First-principles data

PBE+D3(BJ) run on monoclinic PtPdTe2S2 (Pm, No. 6) finished: mean distance from S to its 3 nearest neighbours = 2.501 Å